Relaxed structures from a DFT study of Ga on As's site near the interface of Al2O3 on cation-terminated In0.5Ga0.5As(001)

They can include metastable forms and reference structures, such as a clean host or a free molecule. Learned potentials proposed many of the starting structures, and made any amorphous part.

A periodic cell (Al58As47Ga29H2In28O98, charge +4), relaxed in r2SCAN:
262
Lattice="11.849 0 0 0 11.7451 0 0.4268 0.5867 31.418" pbc="T T T"
In 0.474 0.136 0.011
Ga 9.12 3.159 0.065
O 7.897 10.653 0.105
Ga 2.649 3.319 0.184
In 11.487 6.618 0.242
In 6.147 0.1 0.421
Ga 2.93 9.191 0.84
Ga 8.992 9.324 0.778
As 4.388 4.752 1.484
As 7.674 1.835 1.631
As 10.28 4.742 1.636
As 7.55 7.529 1.7
As 1.702 1.671 1.824
As 1.579 7.484 1.826
As 10.564 10.806 1.877
As 4.452 10.659 1.991
In 5.96 3.298 3
In 0.074 3.259 3.066
Ga 3.146 6.098 3.15
Ga 9.049 0.426 3.176
Ga 8.925 6.151 3.158
In 6.02 8.995 3.258
In 0.112 9.136 3.278
Ga 3.029 0.34 3.378
As 1.725 4.637 4.598
As 7.524 4.725 4.588
As 10.318 7.598 4.649
As 7.721 10.587 4.64
As 4.489 1.868 4.687
As 10.33 1.857 4.708
As 4.361 7.613 4.712
As 1.706 10.552 4.792
Ga 8.944 3.398 6.024
In 0.138 6.136 6.038
In 5.87 11.837 5.963
In 11.911 0.318 6.148
Ga 3.027 3.214 6.142
In 6.01 6.173 6.131
Ga 9.001 9.06 6.139
Ga 3.032 9.055 6.204
As 1.696 1.742 7.616
As 4.402 4.685 7.578
As 10.364 4.694 7.572
As 1.667 7.566 7.621
As 7.616 7.62 7.604
As 10.342 10.535 7.61
Ga 7.95 1.798 7.679
As 4.428 10.519 7.664
Ga 9.027 6.163 9.02
Ga 3.034 0.253 9.071
In 11.932 3.194 9.07
Ga 3.027 6.111 9.104
In 6.025 9.034 9.114
In 11.918 9.027 9.105
In 5.873 3.296 9.197
Ga 8.974 11.831 9.222
As 10.348 1.692 10.537
As 7.712 4.631 10.473
As 4.413 7.542 10.537
As 1.675 10.51 10.518
As 4.422 1.65 10.575
As 1.669 4.654 10.557
As 10.357 7.539 10.583
As 7.598 10.444 10.644
Ga 3.034 3.184 12.006
Ga 9.028 3.178 12.029
In 6.074 6.1 11.99
Ga 3.006 8.99 11.966
In 6.077 0.259 12.098
In 11.967 6.092 12.109
Ga 8.988 8.96 12.072
In 11.959 11.937 12.057
As 4.379 10.455 13.345
As 4.492 4.601 13.405
As 1.65 1.764 13.48
As 7.651 1.802 13.502
As 7.617 7.543 13.544
As 1.67 7.619 13.55
As 10.3 10.483 13.465
As 10.351 4.628 13.558
Ga 3.174 6.102 14.844
Ga 3.049 11.92 14.774
In 5.952 9.085 14.921
Ga 9 12.017 14.929
In 6.007 3.194 15.04
In 11.824 3.074 15.113
Ga 9.007 6.075 15.084
In 11.776 8.976 15.063
As 2.006 4.403 16.198
As 1.593 10.617 16.228
As 4.596 1.346 16.271
As 7.401 10.775 16.279
As 4.463 7.521 16.42
As 7.677 4.536 16.546
As 10.396 1.451 16.59
As 10.314 7.502 16.633
Ga 2.872 9.028 17.546
Ga 8.74 9.154 17.528
Ga 3.195 2.673 17.675
In 6.473 6.463 17.802
Ga 8.925 2.79 18.037
O 1.482 7.848 18.18
In 0.566 12.082 18.153
In 1.65 5.782 18.254
In 6.135 0.382 18.392
O 7.365 8.209 18.415
O 1.649 2.11 18.601
O 7.874 1.502 18.95
O 4.36 3.376 18.927
H 9.679 3.72 19.012
O 3.025 10.08 18.986
O 8.722 10.233 19.115
O 3.37 6.036 19.525
O 4.349 0.776 19.582
Al 0.908 8.411 19.729
O 5.812 10.368 19.72
O 0.801 4.661 19.789
Al 4.635 4.846 19.809
O 6.064 5.893 19.785
Al 7.246 9.345 19.803
O 11.268 9.292 19.807
O 11.684 11.732 20.032
Al 1.186 2.954 20.102
Al 4.072 10.836 20.139
Al 10.141 10.714 20.156
Al 4.419 2.273 20.628
O 11.884 7.115 20.655
Al 8.034 1.513 20.786
O 11.484 2.542 20.801
O 6.304 2.249 20.902
O 2.287 8.366 20.864
O 9.597 0.558 21.121
O 2.645 2.955 21.093
Al 3.138 6.88 21.055
O 7.198 8.254 21.221
Al 0.48 5.568 21.269
O 4.779 4.062 21.384
Al 6.239 6.745 21.376
O 8.586 3.146 21.506
Al 10.886 8.451 21.457
O 9.499 9.686 21.499
Al 11.435 0.897 21.682
O 3.225 10.655 21.776
Al 10.316 3.332 21.935
Al 6.765 3.715 21.939
O 7.363 11.954 21.932
O 2.163 5.691 21.977
O 4.596 6.959 21.979
O 4.335 1.209 22.181
O 10.95 4.975 22.199
O 1.277 0.964 22.391
O 6.957 5.471 22.369
Al 2.159 9.306 22.4
Al 3.089 4.108 22.454
O 9.831 7.461 22.504
O 0.332 9.165 22.489
Al 8.423 8.629 22.569
Al 6.007 1.097 22.65
Al 8.99 11.503 22.827
Al 2.891 12.114 22.834
O 10.866 11.501 23.073
O 11.038 2.348 23.224
O 6.534 2.719 23.376
Al 10.271 6.077 23.491
O 1.611 3.794 23.596
O 2.868 8.119 23.57
O 4.174 4.776 23.708
O 8.527 10.016 23.747
Al 1.082 2.096 23.801
Al 3.804 6.583 23.843
Al 11.844 10.3 23.84
O 8.842 1.213 23.945
O 7.576 7.729 23.879
O 1.836 10.384 24.037
Al 7.266 6.024 24.071
O 8.956 5.214 24.244
O 6.182 0.486 24.4
O 2.821 1.328 24.358
O 11.761 6.403 24.414
Al 7.345 1.806 24.629
Al 1.186 5.149 24.73
O 5.295 6.827 24.741
Al 10.333 1.693 24.879
Al 2.422 9.005 25.053
O 12.112 1.479 25.228
Al 5.061 4.647 25.246
O 2.636 5.984 25.248
Al 8.174 8.968 25.154
O 11.04 9.59 25.232
O 6.816 4.798 25.261
O 6.364 9.57 25.433
O 9.482 7.597 25.561
Al 8.559 4.161 25.705
Al 11.416 7.81 25.697
O 10.256 3.375 25.762
Al 3.706 1.48 25.889
Al 5.414 8.176 25.902
Al 6.084 11.247 25.871
O 4.645 3.035 25.98
O 7.843 2.547 26.099
O 1.265 8.348 26.184
O 3.742 8.778 26.179
O 9.764 0.52 26.26
O 1.053 4.333 26.306
O 4.581 11.826 26.565
O 8.611 9.72 26.742
Al 10.298 10.532 26.703
Al 0.75 1.076 26.839
O 4.546 5.37 26.905
Al 2.637 5.128 27.021
O 11.162 6.593 27.035
O 2.405 1.513 27.131
Al 11.43 3.691 27.074
Al 9.396 6.666 27.055
O 6.602 7.485 27.085
O 12.102 11.203 27.06
O 6.954 12.074 27.218
O 8.76 5.046 27.257
Al 8.476 1.28 27.355
Al 2.615 8.128 27.565
Al 4.873 3.683 27.743
O 11.573 2.103 27.878
O 1.943 6.484 27.975
Al 5.619 6.344 28.112
Al 7.66 8.832 28.064
O 3.113 3.835 28.226
O 10.844 9.46 28.214
Al 12.132 6.231 28.424
O 4.191 7.598 28.374
Al 5.417 12.142 28.351
O 4.925 2.122 28.497
O 6.296 4.624 28.473
O 8.889 7.46 28.485
O 6.111 9.725 28.488
O 8.867 2.663 28.565
Al 12.221 10.44 28.612
Al 8.042 4.219 28.705
O 11.757 4.524 28.677
O 1.969 9.548 28.679
Al 3.094 1.973 28.755
O 9.239 12.037 28.792
Al 10.516 1.46 29.2
O 3.718 11.928 29.163
Al 5.203 8.579 29.427
Al 10.025 8.479 29.46
O 8.47 9.49 29.571
O 6.178 7.116 29.746
O 11.459 7.191 29.676
O 11.74 11.804 29.714
Al 3.03 10.489 29.751
Al 8.065 11.155 29.751
O 6.521 12.051 29.826
O 1.751 2.168 29.949
Al 0.639 3.559 29.993
O 8.338 4.759 30.432
O 10.905 2.7 30.575
O 4.183 9.392 30.585
H 4.169 3.263 30.702
O 1.476 4.668 31.078
O 10.504 8.82 31.193
O 2.144 10.793 31.253
In 6.969 6.221 31.397

A periodic cell (Al58As47Ga29H2In28O98, charge +2), relaxed in r2SCAN:
262
Lattice="11.849 0 0 0 11.7451 0 0.4268 0.5867 31.418" pbc="T T T"
In 0.422 0.131 0.024
In 6.53 5.577 0.049
O 7.649 10.455 0.041
Ga 9.099 3.133 0.111
Ga 2.622 3.307 0.215
In 11.547 6.521 0.276
In 6.128 0.115 0.401
Ga 8.907 9.236 0.642
Ga 2.928 9.226 0.851
As 4.386 4.696 1.528
As 7.653 1.811 1.658
As 10.27 4.71 1.661
As 7.529 7.479 1.727
As 1.695 1.646 1.818
As 1.602 7.491 1.824
As 10.444 10.774 1.788
As 4.451 10.676 2.002
In 0.076 3.222 3.078
In 5.956 3.262 3.091
Ga 9.031 0.395 3.213
Ga 3.155 6.095 3.162
Ga 8.904 6.109 3.195
In 0.043 9.15 3.202
In 6.025 9.011 3.268
Ga 3.018 0.326 3.399
As 1.715 4.645 4.584
As 10.308 7.607 4.625
As 4.474 1.804 4.736
As 10.342 1.863 4.689
As 7.575 4.651 4.659
As 4.375 7.6 4.712
As 7.639 10.625 4.689
As 1.659 10.523 4.754
In 0.143 6.17 6.027
In 11.897 0.315 6.127
Ga 3.013 3.209 6.124
In 6.021 6.136 6.127
Ga 8.959 9.067 6.105
Ga 9.015 3.322 6.18
Ga 3.006 9.042 6.174
In 5.957 0.244 6.264
As 1.677 1.733 7.609
Ga 7.823 1.759 7.578
As 4.378 4.676 7.572
As 10.433 4.756 7.566
As 1.659 7.578 7.614
As 7.6 7.619 7.599
As 4.362 10.488 7.636
As 10.308 10.538 7.586
Ga 9.006 6.142 9.007
Ga 2.994 0.219 9.065
In 5.83 3.179 9.132
In 11.908 3.188 9.057
Ga 3.009 6.101 9.104
In 5.97 9.023 9.09
In 11.88 9.013 9.102
Ga 8.971 11.817 9.216
As 7.656 4.587 10.418
As 10.309 1.688 10.522
As 4.389 7.526 10.546
As 1.628 10.497 10.523
As 4.357 1.634 10.582
As 1.643 4.646 10.552
As 10.311 7.536 10.583
As 7.554 10.443 10.615
Ga 2.994 3.178 12.005
Ga 8.974 3.176 12.009
In 6.054 6.063 11.968
Ga 2.976 8.983 11.97
In 6.031 0.25 12.083
In 11.938 6.089 12.097
Ga 8.937 8.962 12.065
In 11.914 11.921 12.059
As 4.469 4.58 13.404
As 4.349 10.446 13.357
As 1.608 1.758 13.475
As 7.621 1.779 13.497
As 10.311 4.625 13.539
As 7.583 7.515 13.537
As 10.279 10.451 13.474
As 1.639 7.614 13.553
Ga 3.155 6.103 14.819
Ga 3.007 11.919 14.77
In 5.945 9.087 14.91
Ga 8.975 11.992 14.907
In 5.959 3.148 15.037
In 11.796 3.094 15.089
Ga 9.004 6.101 15.079
In 11.713 8.921 15.094
As 1.99 4.409 16.189
As 1.55 10.6 16.222
As 4.558 1.307 16.295
As 7.446 10.716 16.298
As 4.445 7.517 16.407
As 7.648 4.513 16.515
As 10.365 1.466 16.564
As 10.363 7.377 16.714
Ga 2.869 9.043 17.529
Ga 8.776 9.084 17.49
Ga 3.178 2.694 17.631
In 6.459 6.448 17.765
Ga 8.89 2.799 18.008
In 0.519 0.378 18.105
In 1.616 5.798 18.225
O 1.493 7.86 18.199
In 6.143 12.083 18.323
O 7.375 8.17 18.405
O 1.645 2.118 18.595
O 7.864 1.491 18.94
O 4.346 3.367 18.922
H 9.657 3.699 19.005
O 3.041 10.059 18.994
O 8.746 10.18 19.116
O 3.362 6.032 19.516
O 4.383 0.759 19.593
Al 0.928 8.423 19.743
O 5.824 10.335 19.714
O 0.812 4.672 19.791
Al 4.631 4.844 19.786
O 6.059 5.892 19.774
Al 7.259 9.317 19.771
O 11.283 9.289 19.842
O 11.683 11.731 20.008
Al 1.198 2.963 20.09
Al 10.144 10.703 20.144
Al 4.096 10.825 20.128
Al 4.426 2.271 20.598
O 11.909 7.127 20.687
Al 8.043 1.508 20.763
O 11.499 2.543 20.803
O 6.315 2.25 20.908
O 2.307 8.374 20.881
Al 3.157 6.885 21.038
O 9.607 0.558 21.114
O 2.651 2.965 21.092
O 7.223 8.247 21.221
Al 0.508 5.573 21.271
O 4.793 4.071 21.369
Al 6.251 6.743 21.355
O 8.6 3.145 21.497
Al 10.906 8.465 21.478
O 9.518 9.71 21.536
Al 11.447 0.886 21.649
O 3.246 10.671 21.781
Al 10.329 3.332 21.93
Al 6.778 3.72 21.922
O 7.377 11.956 21.928
O 2.191 5.705 21.985
O 4.613 6.979 21.978
O 4.342 1.241 22.182
O 10.973 4.977 22.196
O 1.28 0.966 22.383
Al 3.117 4.113 22.448
O 6.986 5.477 22.354
Al 2.182 9.323 22.404
O 9.842 7.468 22.518
O 0.356 9.176 22.508
Al 6.021 1.122 22.619
Al 8.429 8.634 22.58
Al 9.006 11.487 22.811
Al 2.904 12.14 22.823
O 10.883 11.511 23.071
O 11.045 2.366 23.234
O 6.562 2.735 23.368
Al 10.311 6.08 23.486
O 1.626 3.802 23.591
O 2.892 8.145 23.582
O 4.201 4.808 23.69
Al 1.074 2.106 23.788
Al 3.815 6.606 23.816
O 8.528 10.015 23.769
Al 11.868 10.321 23.846
O 8.859 1.196 23.943
O 7.584 7.726 23.904
Al 7.351 6.004 24.043
O 1.857 10.411 24.045
O 9.003 5.196 24.235
O 2.821 1.368 24.344
O 6.184 0.498 24.374
O 11.795 6.416 24.406
Al 7.363 1.802 24.608
Al 1.203 5.147 24.726
O 5.268 6.832 24.785
Al 10.34 1.682 24.88
Al 2.45 9.038 25.058
O 12.118 1.472 25.224
Al 5.076 4.763 25.249
O 2.656 5.979 25.244
Al 8.192 8.966 25.181
O 11.064 9.594 25.23
O 6.845 4.833 25.26
O 6.375 9.592 25.479
O 9.518 7.581 25.573
Al 8.573 4.144 25.709
Al 11.459 7.822 25.704
O 10.265 3.364 25.763
Al 6.053 11.281 25.847
Al 3.689 1.568 25.875
Al 5.434 8.183 25.934
O 4.622 3.135 25.972
O 7.843 2.534 26.088
O 1.304 8.367 26.186
O 3.772 8.831 26.184
O 9.767 0.502 26.272
O 1.052 4.352 26.309
O 4.565 11.905 26.542
Al 10.336 10.52 26.716
Al 0.744 1.094 26.848
O 8.662 9.69 26.771
O 4.569 5.457 26.941
Al 2.654 5.17 27
O 11.231 6.581 27.027
O 2.39 1.585 27.118
Al 11.433 3.685 27.083
Al 9.471 6.626 27.054
O 6.65 7.535 27.134
O 12.128 11.212 27.058
O 6.92 12.075 27.206
O 8.796 5.025 27.257
Al 8.462 1.25 27.366
Al 2.664 8.187 27.585
Al 4.867 3.767 27.737
O 11.537 2.091 27.88
O 2.014 6.529 27.977
Al 7.824 8.756 28.126
O 3.105 3.9 28.215
Al 5.66 6.39 28.157
O 10.94 9.404 28.181
Al 5.392 0.537 28.333
Al 12.206 6.218 28.419
O 4.283 7.737 28.379
O 4.895 2.216 28.481
O 8.866 2.646 28.55
O 6.325 4.656 28.463
O 8.998 7.39 28.511
Al 0.407 10.451 28.613
Al 8.06 4.211 28.718
O 11.773 4.524 28.675
O 2.019 9.593 28.677
Al 3.066 2.052 28.75
O 6.417 9.754 28.763
O 9.139 11.997 28.816
O 3.713 11.987 29.126
Al 10.448 1.424 29.201
Al 10.173 8.426 29.48
Al 5.307 8.622 29.513
O 8.692 9.45 29.596
O 11.579 7.176 29.684
Al 7.858 11 29.652
O 11.711 11.794 29.699
O 6.192 7.099 29.803
Al 3.065 10.544 29.756
O 6.47 12.168 29.789
O 1.716 2.181 29.93
Al 0.595 3.555 30.018
O 8.334 4.728 30.445
O 10.868 2.683 30.571
O 4.23 9.466 30.59
H 4.11 3.304 30.659
O 1.445 4.675 31.086
O 10.585 8.744 31.232
O 2.153 10.827 31.238

A periodic cell (Al58As47Ga29H2In28O98, charge -2), relaxed in r2SCAN:
262
Lattice="11.849 0 0 0 11.7451 0 0.4268 0.5867 31.418" pbc="T T T"
In 6.544 5.644 0.03
In 0.486 0.1 0.1
Ga 9.097 3.133 0.106
O 7.918 10.616 0.131
Ga 2.702 3.335 0.246
In 11.43 6.622 0.286
In 6.162 0.069 0.477
Ga 2.935 9.171 0.875
Ga 8.999 9.287 0.871
As 4.405 4.76 1.516
As 7.668 1.823 1.677
As 10.272 4.711 1.651
As 7.543 7.488 1.729
As 1.721 1.682 1.805
As 1.565 7.473 1.833
As 10.578 10.778 1.9
As 4.448 10.633 2.015
In 0.079 3.211 3.118
In 5.932 3.286 3.117
Ga 3.121 6.089 3.21
Ga 8.888 6.089 3.233
Ga 9.056 0.367 3.261
In 6.032 8.971 3.308
In 0.11 9.117 3.349
Ga 3.027 0.368 3.401
As 1.702 4.641 4.636
As 7.651 10.541 4.628
As 4.475 1.787 4.728
As 10.342 1.873 4.707
As 7.558 4.654 4.683
As 4.356 7.6 4.742
As 10.319 7.56 4.672
As 1.714 10.563 4.802
In 0.118 6.129 6.145
Ga 8.989 9.078 6.129
In 6.136 0.333 6.212
In 11.886 0.314 6.172
Ga 3.063 3.226 6.165
Ga 8.88 3.187 6.226
In 5.99 6.119 6.188
Ga 3.054 9.096 6.254
As 1.681 1.761 7.636
As 10.339 4.696 7.603
As 1.68 7.604 7.646
As 7.603 7.631 7.621
As 10.345 10.513 7.628
As 4.446 10.581 7.618
Ga 7.664 1.737 7.68
As 4.383 4.681 7.673
In 6.044 3.136 9.021
Ga 3.066 0.286 9.09
Ga 8.939 0.277 9.057
In 11.897 3.212 9.104
Ga 3.037 6.146 9.095
Ga 8.983 6.149 9.078
In 6.013 9.109 9.108
In 11.922 9.066 9.093
As 7.595 4.703 10.55
As 1.663 10.563 10.55
As 10.356 1.701 10.601
As 4.39 1.784 10.576
As 1.656 4.704 10.568
As 4.426 7.586 10.57
As 10.335 7.595 10.589
As 7.647 10.521 10.596
In 6.052 0.32 11.975
Ga 3.015 3.23 12.001
Ga 8.995 3.245 11.976
Ga 8.948 9.031 12.047
Ga 3.013 9.056 11.955
In 11.956 0.278 12.081
In 11.934 6.148 12.079
In 6.064 6.163 12.064
As 4.407 10.523 13.348
As 1.666 1.827 13.521
As 7.635 1.821 13.473
As 4.415 4.672 13.48
As 1.671 7.655 13.549
As 10.319 10.493 13.5
As 10.355 4.646 13.556
As 7.657 7.586 13.617
Ga 3.091 0.276 14.746
Ga 8.992 0.305 14.871
Ga 3.059 6.132 14.921
In 5.988 9.155 14.886
In 5.976 3.202 14.978
In 11.928 3.224 15.103
Ga 9.019 6.062 15.07
In 11.809 9.002 15.053
As 1.615 10.709 16.208
As 4.509 1.487 16.332
As 7.468 10.775 16.306
As 4.501 7.578 16.38
As 10.363 1.593 16.502
As 7.641 4.538 16.535
As 1.775 4.721 16.486
As 10.384 7.446 16.686
Ga 2.903 9.065 17.404
Ga 8.765 9.124 17.49
Ga 3.078 2.926 17.615
In 6.42 6.455 17.779
In 0.43 0.5 18.002
Ga 8.882 2.841 17.999
O 1.542 8.005 18.162
In 6.097 0.414 18.255
In 0.484 6.199 18.28
O 7.392 8.168 18.393
O 1.636 2.132 18.585
O 7.864 1.51 18.93
O 4.348 3.341 18.945
H 9.65 3.713 19.032
O 2.824 10.036 19.094
O 8.763 10.174 19.127
O 3.395 6.032 19.512
O 4.355 0.71 19.606
Al 1.374 8.996 19.587
O 5.737 10.246 19.684
O 0.747 4.64 19.763
Al 4.605 4.85 19.779
O 6.095 5.841 19.79
Al 7.235 9.308 19.752
O 11.524 9.35 19.839
O 11.684 11.775 19.949
Al 1.176 2.972 20.062
Al 10.215 10.653 20.118
Al 4.062 10.796 20.139
O 11.816 6.978 20.483
Al 4.399 2.259 20.565
Al 8.042 1.488 20.74
O 11.497 2.514 20.824
O 6.302 2.219 20.9
Al 3.127 6.825 20.993
O 2.293 8.332 20.951
O 9.607 0.507 21.112
O 2.624 2.942 21.086
Al 0.489 5.528 21.245
O 7.229 8.222 21.196
Al 11.038 8.357 21.34
O 4.781 4.04 21.372
Al 6.229 6.726 21.353
O 9.625 9.563 21.419
O 8.596 3.11 21.504
Al 11.46 0.85 21.615
O 3.225 10.631 21.804
Al 10.327 3.295 21.943
Al 6.738 3.704 21.906
O 7.376 11.937 21.913
O 2.156 5.673 21.993
O 4.582 6.942 21.983
O 4.333 1.22 22.172
O 10.989 4.921 22.232
O 1.28 0.933 22.383
Al 3.102 4.089 22.429
O 6.957 5.453 22.359
O 9.926 7.406 22.472
Al 8.526 8.568 22.492
O 0.371 9.063 22.527
Al 2.189 9.261 22.469
Al 6.016 1.102 22.598
Al 9.015 11.499 22.795
Al 2.906 12.121 22.814
O 10.899 11.453 23.022
O 11.043 2.338 23.259
O 6.55 2.708 23.356
Al 10.306 6.039 23.488
O 1.638 3.753 23.603
O 2.912 8.109 23.633
O 4.191 4.756 23.695
O 8.579 9.976 23.667
Al 1.067 2.067 23.788
Al 3.837 6.566 23.801
O 7.639 7.698 23.83
Al 11.837 10.236 23.819
O 8.872 1.171 23.939
Al 7.291 6.003 24.048
O 1.821 10.34 24.073
O 8.975 5.186 24.239
O 6.203 0.464 24.365
O 2.827 1.292 24.356
O 11.781 6.365 24.438
Al 7.365 1.779 24.589
Al 1.21 5.11 24.725
O 5.318 6.825 24.718
Al 10.34 1.684 24.901
Al 8.203 8.947 25.094
Al 2.428 8.985 25.098
O 12.121 1.444 25.229
Al 5.068 4.637 25.239
O 6.824 4.79 25.246
O 2.655 5.949 25.243
O 11.046 9.56 25.233
O 6.38 9.55 25.381
O 9.503 7.569 25.555
Al 8.562 4.146 25.713
Al 11.428 7.771 25.709
O 10.267 3.364 25.786
Al 6.109 11.23 25.847
Al 3.724 1.456 25.882
Al 5.424 8.165 25.89
O 7.862 2.522 26.048
O 4.66 3.017 25.957
O 1.269 8.316 26.212
O 3.754 8.754 26.214
O 9.774 0.499 26.267
O 1.063 4.299 26.303
O 4.599 11.794 26.526
O 8.613 9.707 26.687
Al 10.309 10.51 26.698
Al 0.771 1.042 26.838
O 4.556 5.358 26.889
Al 2.646 5.103 27.016
O 2.424 1.484 27.118
Al 11.449 3.66 27.096
O 11.166 6.561 27.053
Al 9.401 6.655 27.06
O 6.597 7.472 27.069
O 12.128 11.168 27.058
O 6.977 12.052 27.198
O 8.737 5.051 27.252
Al 8.486 1.287 27.372
Al 2.627 8.09 27.6
Al 4.883 3.657 27.734
O 11.569 2.055 27.859
O 1.939 6.449 27.976
Al 7.645 8.846 28.03
Al 5.623 6.334 28.124
O 3.132 3.805 28.194
O 10.841 9.449 28.199
O 4.188 7.552 28.402
O 6.056 9.708 28.415
Al 5.449 12.09 28.362
O 4.94 2.08 28.454
O 8.765 2.673 28.517
O 6.279 4.618 28.468
Al 12.131 6.201 28.46
O 8.881 7.475 28.462
Al 0.393 10.398 28.615
Al 8.021 4.228 28.726
O 11.777 4.487 28.686
O 1.99 9.515 28.684
Al 3.108 1.946 28.761
O 9.279 12.063 28.82
O 3.739 11.89 29.137
Al 10.637 1.37 29.248
Al 5.213 8.562 29.428
Al 10.005 8.483 29.462
O 8.45 9.521 29.501
O 6.216 7.119 29.729
O 11.451 7.193 29.675
O 11.798 11.745 29.721
Al 3.048 10.467 29.771
Al 8.115 11.179 29.801
O 6.548 12.021 29.832
O 1.73 2.118 29.892
Al 0.662 3.529 30.033
O 8.345 4.755 30.425
O 10.912 2.664 30.555
O 4.201 9.373 30.583
H 4.133 3.265 30.656
O 1.526 4.659 31.043
O 10.472 8.833 31.169
O 2.16 10.771 31.248
